Computed values

bixbyite indium oxide (Ia-3), Ti_In-O_i complex, charge -1, on the In site with 6 O at 2.13 to 2.23 Å, atom: Ti with 7 O at 1.81 to 2.61 Å, part of the defect
functional: r2SCAN ΔSCF
remark: such values missed their lab check, which had only other elements
ΔE_B(Ti 2p) relative to Ti_In (q = +1): -1.15 eV
initial-state contribution to the Ti 2p core-level shift relative to substitutional Ti on the In site in charge state +1: -1.24 eV
core-hole screening contribution to the Ti 2p binding-energy shift with respect to substitutional Ti_In with charge +1: 0.09 eV

α-cristobalite SiO2(101) with 4.9 single silanols per nm², reaction O-AlMe(OiPr)* + NH2 → O-Al(OiPr)(CH2)* + NH3 (hydrogen abstraction by a radical; following O-H* + AlMe2(OiPr) → O-AlMe(OiPr)* + CH4; the grafted Al is bonded to one O and one OH of the surface), 1.63 nm² cell
functional: r2SCAN+rVV10
remark: not checked against measurements
adsorption energy prior to reaction (negative values indicate binding): -0.82 eV

dissociation SiH2Cl2* → SiH2Cl* + Cl* on the mixed Ni/Si-terminated NiSi(111) surface precovered with 1.9 dmap per nm², 1.54 nm² cell, dmap: 1-dimethylamino-2-propoxide
functional: harmonic transition-state theory on r2SCAN+rVV10//rev-vdW-DF2
remark: the same calculation in rev-vdW-DF2 missed its lab check on clean surfaces' barriers; an adsorbed state may be short-lived; only a state on top of the layer, and a chemisorbed one may have been missed; the layer has a lower arrangement that the search missed; the barrier may be too high, as the path starts above the reactants' lowest state; only an estimate, as no saddle converged
log10 of the forward rate coefficient in s⁻¹ at 200 °C: 7.7
log10 of the forward rate coefficient in s⁻¹ at 300 °C: 8.4
log10 of the forward rate coefficient in s⁻¹ at 400 °C: 8.9

La-doped antipolar orthorhombic Pbca ZrO2 with 6.25% La on the cation sites and 1.56% charge-compensating O vacancies on the O sites, film constrained in plane to the (111) net of the polar phase, biaxially strained by -2%, own lowest-energy orientation, alloy modeled by one Zr30La2O63 SQS
functional: PBEsol
remark: not checked against measurements
ΔE vs. polar Pca21 film: -0.8 meV per formula unit

amorphous indium gallium oxide with an atomic In:Ga ratio of 2:1, O atom (bonded to 2 In and 2 Ga; 3.32 Å from the defect) at an O vacancy (charge +2; the missing O was bonded to 2 In and 2 Ga; nearest metals In at 1.8 Å, Ga at 2.1 Å, In at 2.2 Å, Ga at 2.6 Å and Ga at 3.4 Å)
functional: LAK on r2SCAN geometries
remark: such values missed their lab check; a learned potential made the glass; includes a lasting rearrangement of the glass
¹⁷O QCC (C_Q): 1.37 MHz

HfZrO4 (Pc), Sc on Hf's site next to a vacancy of O, polar orthorhombic phase, Hf and Zr in alternate (001) planes, charge +2, spin 1/2, on the O site with 2 Hf and 1 Zr at a mean 2.11 Å, about C1 symmetry, nucleus: O with 2 Zr at 2.02 to 2.30 Å and 1 Hf at 2.11 Å, 2.54 Å from the atom with the most spin
functional: PBEsol on HSE06 geometries
Fermi contact hyperfine coupling a_iso of ¹⁷O: -10.5 MHz
anisotropic part b of the ¹⁷O hyperfine interaction (A∥ = a_iso + 2b): -24.5 MHz
atomic spin population (Voronoi partitioning): 0.158 electrons

reaction Ru(PhEt)(chd)(g) + 37/3 O3(g) → Ru(s) + 14 CO2(g) + 9 H2O(g), PhEt: ethylbenzene, chd: 1,3-cyclohexadiene
functional: RPBE//rev-vdW-DF2
remark: this method missed its lab check, putting depositions too far uphill
ΔE_elec of reaction: -94.21 eV
ΔG_rxn (200 °C, each gas at 1 bar): -100.26 eV
ΔG_rxn (300 °C, each gas at 1 bar): -101.63 eV
ΔG_rxn (400 °C, each gas at 1 bar): -102.98 eV

an α-In2Se3-type monolayer of AlInSeTe2 (Te-Al-Se-In-Te from the bottom), the polar form is the one with its fourfold metal below, in the reversed form with its fourfold metal above, on the polar form's lattice
functional: r²SCAN
remark: not checked against measurements
energy relative to the polar phase: 305.10 meV per 5-atom cell
V(top vacuum) − V(bottom vacuum): 1.302 V